Simulation summary

* L21 Fe$_2$VSi, neutral Fe vacancy defect: r²SCAN with the RPA's correction V_Fe formation energy (RPA-corrected) 0.67 eV